Relaxed structures from a DFT study of Cd on Zn's site at the Te core of the 30° Shockley partial in ZnTe (F-43m)

They can include metastable forms and reference structures, such as a clean host or a free molecule. Learned potentials proposed many of the starting structures, and made any amorphous part.

Carriers that the clean core traps (288 Te and 288 Zn atoms, charge +2), relaxed in r2SCAN:
576
Lattice="23.1802 -21.2111 1.0321 21.8721 21.2111 -1.1864 0 0 17.2967" pbc="T T T"
Te 11.88 10.123 -0.567
Zn 14.389 10.997 -0.452
Zn 29.385 11.045 -0.522
Te 29.38 13.672 -0.479
Te 16.924 6.589 -0.393
Zn 19.424 7.474 -0.352
Zn 26.924 7.515 -0.409
Te 19.411 10.126 -0.38
Te 26.902 10.15 -0.426
Zn 21.908 11.014 -0.373
Te 14.419 13.664 -0.442
Zn 16.933 14.536 -0.362
Zn 24.42 14.557 -0.375
Zn 24.513 3.974 -0.267
Te 24.448 6.614 -0.348
Te 21.924 13.664 -0.346
Te 24.468 17.205 -0.295
Zn 19.515 18.094 -0.252
Te 27.227 -0.456 -0.062
Zn 22.221 0.438 -0.085
Zn 29.662 0.5 -0.077
Te 17.419 -3.985 0.148
Zn 27.426 -3.107 0.144
Te 15.004 -7.52 0.349
Te 32.584 -3.912 0.276
Zn 12.44 -3.144 0.343
Zn 32.566 -6.605 0.373
Zn 10.003 -6.683 0.586
Te 9.982 -4.064 0.658
Te 40.176 -4.015 0.75
Zn 35.125 -3.14 0.652
Zn 5.09 -3.107 0.837
Te 42.847 -0.459 0.925
Te 5.207 -0.452 1.001
Te 35.367 -0.451 0.952
Zn 40.379 0.452 0.97
Zn 2.746 0.471 1.053
Te 40.562 3.096 1.182
Zn 5.513 3.989 1.299
Zn 35.693 4.094 1.334
Te 35.678 6.704 1.406
Zn 33.169 0.727 1.541
Zn 8.103 7.484 1.482
Te 10.692 3.002 1.578
Te 33.182 3.285 1.599
Zn 30.651 7.572 1.613
Te 30.648 10.191 1.625
Zn 13.176 3.933 1.719
Te 13.155 6.591 1.669
Te 28.189 6.642 1.749
Te 15.653 10.128 1.721
Zn 25.651 11.03 1.744
Zn 28.148 14.561 1.7
Zn 28.223 4.012 1.822
Te 20.694 6.604 1.819
Zn 15.66 7.469 1.756
Zn 23.184 7.492 1.811
Te 23.162 10.137 1.787
Zn 18.158 11.006 1.778
Te 18.182 13.662 1.8
Te 25.657 13.672 1.777
Zn 20.686 14.549 1.822
Te 18.271 3.073 1.868
Te 25.776 3.082 1.905
Zn 20.762 3.958 1.897
Te 20.746 17.202 1.9
Zn 23.25 18.108 1.884
Te 15.982 -0.468 2.077
Te 23.487 -0.454 2.095
Te 30.964 -0.442 2.112
Zn 11.153 0.375 2.059
Zn 18.459 0.433 2.051
Zn 25.955 0.445 2.08
Te 26.164 -18.098 2.291
Zn 21.194 -17.208 2.317
Te 21.163 -3.976 2.262
Te 28.73 -3.969 2.334
Zn 16.158 -3.106 2.304
Zn 23.65 -3.099 2.255
Te 21.255 -14.564 2.392
Te 28.757 -14.57 2.409
Zn 23.759 -13.678 2.378
Te 23.776 -11.028 2.395
Zn 26.28 -10.154 2.417
Zn 18.782 -10.141 2.429
Te 18.746 -7.501 2.402
Te 26.268 -7.497 2.376
Zn 21.237 -6.622 2.355
Zn 28.774 -6.636 2.431
Zn 31.24 -3.119 2.386
Zn 16.308 -13.649 2.478
Te 31.302 -11.059 2.504
Te 16.287 -11.021 2.512
Zn 13.75 -6.666 2.525
Te 13.704 -4.037 2.473
Zn 33.81 -10.183 2.609
Te 33.826 -7.503 2.558
Zn 11.278 -10.171 2.677
Te 11.266 -7.549 2.718
Zn 36.347 -6.668 2.746
Te 36.401 -3.996 2.817
Zn 8.788 -3.119 2.859
Zn 38.938 -3.129 2.915
Te 6.301 -4.012 2.974
Te 8.847 -0.485 3.047
Te 39.105 -0.466 3.112
Zn 36.672 0.503 3.138
Zn 44.105 0.455 3.102
Te 1.529 -0.448 3.217
Zn 6.431 0.507 3.163
Zn 39.36 4.014 3.358
Te 6.779 3.123 3.463
Te 36.854 3.124 3.468
Zn 9.352 3.963 3.638
Zn 34.427 7.568 3.591
Te 9.353 6.614 3.67
Zn 31.885 4.122 3.781
Te 31.923 6.725 3.759
Zn 11.875 7.462 3.81
Te 11.884 10.135 3.76
Zn 29.387 11.051 3.802
Te 29.387 13.68 3.844
Te 14.507 3.068 3.921
Te 16.934 6.605 3.935
Zn 26.924 7.516 3.915
Te 19.414 10.133 3.945
Te 26.905 10.152 3.898
Zn 14.393 11.002 3.874
Te 14.421 13.667 3.883
Zn 24.423 14.562 3.95
Te 29.486 3.119 3.99
Zn 17.002 3.958 4.014
Te 24.447 6.613 3.975
Zn 19.433 7.484 3.975
Zn 21.911 11.019 3.952
Te 21.927 13.669 3.978
Zn 16.934 14.537 3.963
Te 24.473 17.211 4.031
Te 22.036 3.077 4.075
Zn 24.51 3.973 4.056
Zn 19.513 18.093 4.072
Te 19.73 -0.453 4.236
Zn 22.208 0.437 4.233
Zn 29.664 0.501 4.248
Te 12.37 -0.504 4.337
Te 27.23 -0.455 4.263
Zn 14.802 0.453 4.253
Te 24.931 -3.975 4.434
Zn 19.894 -3.095 4.412
Te 22.418 -18.108 4.47
Zn 24.931 -17.209 4.463
Te 25.002 -14.562 4.537
Te 22.498 -7.499 4.521
Zn 24.995 -6.627 4.527
Te 17.416 -3.985 4.472
Zn 27.426 -3.106 4.468
Te 17.523 -14.561 4.626
Zn 20.022 -13.672 4.562
Zn 27.518 -13.69 4.576
Te 20.025 -11.028 4.586
Te 27.54 -11.032 4.586
Zn 22.523 -10.148 4.556
Te 30.058 -7.499 4.61
Zn 17.487 -6.627 4.565
Te 32.584 -3.914 4.6
Zn 12.452 -3.128 4.626
Zn 15.035 -10.154 4.687
Zn 30.055 -10.174 4.661
Te 15.005 -7.524 4.68
Zn 32.565 -6.608 4.696
Te 12.538 -11.022 4.823
Zn 10.017 -6.688 4.9
Te 10.009 -4.065 4.966
Zn 35.125 -3.141 4.976
Te 40.175 -4.015 5.074
Zn 5.097 -3.097 5.157
Te 42.838 -0.46 5.245
Te 35.369 -0.452 5.277
Te 5.261 -0.446 5.338
Zn 10.082 0.386 5.322
Zn 40.373 0.453 5.291
Zn 2.783 0.464 5.398
Te 40.559 3.097 5.506
Zn 5.528 3.983 5.633
Zn 35.694 4.092 5.658
Te 35.679 6.702 5.73
Te 10.581 2.999 5.799
Zn 8.114 7.465 5.844
Zn 33.171 0.727 5.866
Te 33.183 3.285 5.923
Zn 30.651 7.574 5.936
Te 30.648 10.194 5.948
Zn 13.139 3.855 6.028
Te 13.126 6.54 5.991
Te 15.644 10.109 6.045
Zn 28.146 14.557 6.025
Zn 28.221 4.012 6.146
Te 20.699 6.606 6.144
Te 28.189 6.643 6.072
Zn 15.633 7.444 6.08
Zn 23.187 7.494 6.136
Te 23.163 10.138 6.111
Zn 18.149 10.996 6.103
Zn 25.651 11.028 6.068
Te 18.177 13.654 6.125
Te 25.656 13.67 6.1
Zn 20.681 14.545 6.146
Te 18.283 3.075 6.199
Te 25.774 3.083 6.228
Zn 20.77 3.962 6.226
Te 20.741 17.198 6.224
Zn 23.245 18.104 6.207
Te 16.026 -0.468 6.428
Te 23.481 -0.453 6.414
Te 30.965 -0.442 6.436
Zn 18.492 0.437 6.394
Zn 25.95 0.445 6.402
Te 26.176 -18.102 6.62
Zn 21.191 -17.207 6.64
Te 21.162 -3.976 6.584
Zn 16.153 -3.113 6.63
Zn 23.649 -3.098 6.578
Te 21.253 -14.564 6.715
Te 28.763 -14.576 6.746
Zn 23.757 -13.676 6.699
Te 23.775 -11.026 6.718
Zn 26.279 -10.152 6.738
Te 18.746 -7.5 6.726
Te 26.268 -7.496 6.699
Zn 21.237 -6.622 6.678
Te 28.73 -3.968 6.657
Zn 31.24 -3.119 6.71
Zn 16.31 -13.652 6.803
Te 31.305 -11.07 6.843
Te 16.289 -11.023 6.837
Zn 18.783 -10.141 6.754
Zn 13.747 -6.646 6.846
Zn 28.773 -6.634 6.751
Te 13.691 -4.017 6.795
Zn 33.807 -10.18 6.936
Te 33.825 -7.502 6.884
Zn 11.277 -10.161 7.003
Te 11.263 -7.537 7.048
Zn 36.347 -6.667 7.071
Te 36.401 -3.995 7.142
Zn 8.789 -3.153 7.144
Zn 38.939 -3.128 7.24
Te 6.297 -4.018 7.297
Te 8.953 -0.565 7.429
Te 39.108 -0.465 7.439
Zn 44.092 0.457 7.418
Te 1.509 -0.451 7.529
Zn 6.512 0.44 7.542
Zn 36.674 0.503 7.463
Zn 39.361 4.014 7.684
Te 6.782 3.074 7.802
Te 36.855 3.124 7.793
Zn 34.427 7.567 7.913
Zn 9.361 3.825 7.989
Te 9.368 6.525 8.014
Zn 31.884 4.122 8.104
Te 31.923 6.726 8.082
Zn 11.867 7.448 8.131
Te 11.88 10.123 8.081
Zn 29.385 11.045 8.126
Te 14.469 3.039 8.245
Zn 26.924 7.515 8.24
Te 26.902 10.15 8.222
Zn 14.389 10.997 8.196
Te 14.419 13.664 8.206
Te 29.38 13.672 8.17
Te 29.485 3.119 8.313
Zn 16.971 3.935 8.329
Te 16.924 6.589 8.255
Te 24.448 6.614 8.301
Zn 19.424 7.474 8.296
Te 19.411 10.126 8.268
Zn 21.908 11.014 8.275
Te 21.924 13.664 8.302
Zn 16.933 14.536 8.287
Zn 24.42 14.557 8.274
Te 22.041 3.077 8.402
Zn 24.513 3.974 8.382
Te 24.467 17.205 8.353
Zn 19.515 18.094 8.397
Zn 14.69 0.402 8.532
Te 12.242 -0.577 8.583
Te 19.748 -0.455 8.571
Te 27.227 -0.456 8.586
Zn 22.221 0.438 8.564
Zn 29.662 0.5 8.571
Zn 19.898 -3.098 8.737
Te 22.415 -18.107 8.791
Zn 24.927 -17.207 8.781
Te 22.498 -7.499 8.846
Te 17.419 -3.985 8.797
Te 24.93 -3.976 8.757
Zn 27.426 -3.107 8.793
Te 24.997 -14.559 8.858
Zn 20.024 -13.672 8.887
Zn 27.508 -13.681 8.896
Te 20.026 -11.029 8.911
Te 27.537 -11.025 8.908
Zn 22.524 -10.148 8.881
Te 30.057 -7.488 8.932
Zn 17.488 -6.626 8.89
Zn 24.996 -6.628 8.851
Te 32.584 -3.912 8.925
Te 17.524 -14.561 8.951
Zn 15.035 -10.151 9.009
Zn 30.05 -10.158 8.98
Te 15.004 -7.52 8.998
Zn 32.566 -6.605 9.021
Zn 12.44 -3.144 8.991
Te 12.539 -11.023 9.144
Zn 10.003 -6.683 9.234
Te 9.982 -4.064 9.306
Zn 35.125 -3.14 9.3
Te 40.176 -4.016 9.398
Zn 5.09 -3.107 9.486
Te 5.206 -0.452 9.65
Te 35.367 -0.452 9.601
Te 42.847 -0.459 9.573
Zn 40.379 0.452 9.618
Zn 2.746 0.471 9.702
Te 40.562 3.096 9.831
Zn 5.512 3.989 9.948
Zn 35.693 4.094 9.982
Te 35.678 6.703 10.055
Zn 8.103 7.484 10.131
Zn 33.169 0.727 10.189
Te 10.691 3.002 10.226
Te 33.182 3.285 10.247
Te 13.155 6.592 10.317
Zn 30.652 7.572 10.261
Te 30.648 10.191 10.273
Zn 28.148 14.561 10.349
Zn 13.176 3.933 10.368
Te 28.189 6.642 10.397
Zn 15.66 7.469 10.404
Te 15.653 10.128 10.369
Te 23.162 10.137 10.435
Zn 18.158 11.006 10.426
Zn 25.651 11.03 10.393
Te 18.182 13.662 10.449
Te 25.657 13.672 10.425
Te 18.271 3.073 10.516
Zn 20.762 3.958 10.546
Zn 28.223 4.012 10.471
Te 20.694 6.604 10.468
Zn 23.183 7.492 10.46
Zn 20.686 14.549 10.47
Te 20.745 17.202 10.549
Zn 23.25 18.108 10.532
Te 25.776 3.082 10.553
Te 15.981 -0.469 10.725
Te 23.487 -0.454 10.743
Zn 11.153 0.376 10.707
Zn 18.459 0.433 10.7
Zn 25.955 0.445 10.729
Te 30.964 -0.442 10.76
Te 26.164 -18.098 10.94
Te 21.163 -3.976 10.911
Zn 23.65 -3.099 10.903
Zn 21.194 -17.208 10.966
Te 21.255 -14.564 11.041
Zn 23.759 -13.678 11.026
Te 23.776 -11.028 11.044
Te 26.268 -7.497 11.025
Zn 21.237 -6.622 11.003
Te 28.73 -3.969 10.982
Zn 16.158 -3.106 10.952
Zn 31.24 -3.119 11.034
Te 28.757 -14.57 11.058
Zn 16.308 -13.65 11.127
Zn 26.28 -10.154 11.066
Zn 18.782 -10.141 11.078
Te 18.746 -7.501 11.05
Zn 28.774 -6.636 11.08
Te 13.704 -4.037 11.121
Te 31.302 -11.059 11.153
Te 16.287 -11.021 11.16
Te 33.826 -7.503 11.207
Zn 13.75 -6.666 11.173
Zn 11.278 -10.171 11.325
Zn 33.81 -10.183 11.257
Te 11.266 -7.549 11.366
Zn 36.347 -6.668 11.394
Te 36.4 -3.996 11.465
Zn 8.788 -3.118 11.507
Te 6.301 -4.012 11.622
Zn 38.938 -3.129 11.564
Te 8.847 -0.484 11.694
Te 39.105 -0.466 11.761
Zn 6.432 0.507 11.812
Zn 36.672 0.503 11.786
Zn 44.105 0.455 11.751
Te 1.528 -0.448 11.866
Zn 39.36 4.014 12.007
Te 6.779 3.122 12.111
Te 36.854 3.124 12.117
Zn 34.427 7.569 12.239
Zn 9.352 3.964 12.287
Te 9.353 6.615 12.318
Zn 31.885 4.122 12.429
Te 31.923 6.725 12.407
Te 11.884 10.136 12.409
Zn 29.387 11.052 12.45
Zn 11.875 7.463 12.459
Te 26.905 10.152 12.546
Zn 14.393 11.002 12.523
Te 14.421 13.667 12.531
Te 29.388 13.68 12.493
Te 14.508 3.068 12.57
Te 29.486 3.119 12.638
Te 16.934 6.605 12.583
Te 24.447 6.614 12.624
Zn 19.433 7.484 12.623
Zn 26.924 7.516 12.563
Te 19.415 10.133 12.593
Zn 21.912 11.019 12.6
Te 21.927 13.669 12.627
Zn 16.934 14.537 12.612
Zn 24.423 14.563 12.598
Te 22.036 3.077 12.724
Zn 17.002 3.958 12.662
Zn 24.51 3.973 12.704
Te 24.473 17.211 12.679
Zn 19.513 18.093 12.72
Te 19.73 -0.453 12.884
Te 27.23 -0.455 12.912
Zn 22.208 0.437 12.881
Zn 14.802 0.453 12.901
Zn 29.664 0.501 12.897
Te 12.37 -0.504 12.986
Te 22.418 -18.108 13.118
Zn 24.931 -17.209 13.112
Te 17.416 -3.985 13.12
Te 24.931 -3.975 13.082
Zn 19.894 -3.095 13.061
Zn 27.426 -3.106 13.117
Te 25.003 -14.562 13.185
Zn 20.022 -13.671 13.21
Zn 27.518 -13.69 13.225
Te 20.025 -11.028 13.234
Te 27.54 -11.032 13.234
Zn 22.523 -10.148 13.204
Te 22.498 -7.499 13.17
Zn 17.487 -6.627 13.213
Zn 24.995 -6.627 13.175
Te 32.584 -3.914 13.249
Te 17.523 -14.56 13.274
Zn 15.036 -10.154 13.336
Zn 30.056 -10.174 13.31
Te 15.005 -7.523 13.328
Te 30.059 -7.498 13.258
Zn 32.565 -6.608 13.345
Zn 12.451 -3.127 13.275
Te 12.538 -11.022 13.471
Zn 10.017 -6.687 13.548
Te 10.009 -4.064 13.614
Zn 35.125 -3.14 13.624
Te 40.175 -4.015 13.722
Zn 5.098 -3.097 13.805
Te 35.369 -0.452 13.926
Te 42.838 -0.46 13.893
Zn 40.373 0.453 13.939
Te 5.261 -0.446 13.986
Zn 10.084 0.387 13.972
Zn 2.783 0.464 14.046
Te 40.559 3.097 14.154
Zn 5.529 3.983 14.282
Zn 35.694 4.093 14.306
Te 10.582 3 14.447
Te 35.679 6.702 14.379
Zn 33.171 0.727 14.514
Zn 8.114 7.465 14.493
Te 33.183 3.285 14.572
Te 13.127 6.54 14.639
Zn 30.651 7.574 14.584
Te 30.648 10.194 14.597
Zn 13.138 3.855 14.676
Te 28.189 6.643 14.721
Zn 15.633 7.444 14.729
Te 15.644 10.11 14.694
Zn 25.652 11.028 14.716
Te 25.656 13.67 14.748
Zn 28.146 14.557 14.674
Te 18.283 3.075 14.847
Zn 28.221 4.012 14.794
Te 20.699 6.607 14.793
Zn 23.187 7.494 14.784
Te 23.163 10.138 14.759
Zn 18.149 10.996 14.752
Te 18.178 13.654 14.773
Zn 20.682 14.545 14.795
Te 25.774 3.083 14.876
Zn 20.77 3.962 14.874
Te 20.741 17.198 14.872
Zn 23.245 18.104 14.856
Zn 18.492 0.438 15.043
Te 16.026 -0.468 15.076
Te 23.481 -0.453 15.063
Te 30.965 -0.442 15.085
Zn 25.95 0.445 15.051
Te 21.162 -3.976 15.233
Zn 23.65 -3.098 15.226
Te 26.177 -18.102 15.268
Zn 21.191 -17.207 15.288
Zn 23.757 -13.676 15.348
Te 26.268 -7.496 15.347
Zn 21.237 -6.622 15.327
Te 28.73 -3.967 15.305
Zn 16.153 -3.113 15.278
Te 21.253 -14.564 15.363
Te 28.764 -14.576 15.395
Te 23.775 -11.026 15.366
Zn 26.279 -10.152 15.387
Zn 18.783 -10.14 15.402
Te 18.746 -7.5 15.374
Zn 28.773 -6.634 15.4
Te 13.691 -4.016 15.443
Zn 31.24 -3.119 15.358
Zn 16.31 -13.651 15.452
Te 31.305 -11.07 15.491
Te 16.289 -11.023 15.485
Te 33.825 -7.501 15.532
Zn 13.747 -6.645 15.494
Zn 33.808 -10.18 15.585
Zn 11.277 -10.161 15.651
Te 11.263 -7.537 15.697
Zn 36.347 -6.667 15.719
Te 36.401 -3.995 15.79
Zn 8.789 -3.154 15.793
Te 6.297 -4.018 15.945
Zn 38.939 -3.127 15.888
Te 8.953 -0.565 16.078
Te 39.108 -0.465 16.087
Zn 36.674 0.503 16.112
Zn 44.092 0.457 16.067
Te 1.51 -0.451 16.177
Zn 6.513 0.441 16.191
Zn 39.361 4.014 16.332
Te 36.855 3.124 16.442
Te 6.783 3.073 16.451
Zn 9.361 3.825 16.637
Zn 34.427 7.568 16.561
Te 9.368 6.524 16.662
Te 31.923 6.726 16.731
Zn 31.884 4.122 16.752
Zn 11.868 7.448 16.779
Te 14.469 3.039 16.892
Te 29.485 3.119 16.962
Zn 16.972 3.935 16.977
Te 22.041 3.078 17.05
Te 12.243 -0.577 17.232
Te 19.748 -0.455 17.22
Zn 14.691 0.402 17.181
Te 22.415 -18.107 17.44
Zn 24.927 -17.207 17.43
Te 24.93 -3.976 17.406
Zn 19.898 -3.098 17.385
Te 24.998 -14.559 17.506
Zn 20.024 -13.672 17.535
Zn 27.509 -13.681 17.545
Zn 22.524 -10.148 17.529
Te 22.498 -7.499 17.494
Zn 17.488 -6.626 17.539
Zn 24.996 -6.628 17.499
Te 17.524 -14.561 17.6
Te 20.026 -11.028 17.559
Te 27.537 -11.025 17.556
Zn 30.05 -10.158 17.628
Te 30.057 -7.488 17.58
Zn 15.035 -10.151 17.657
Te 12.539 -11.023 17.792
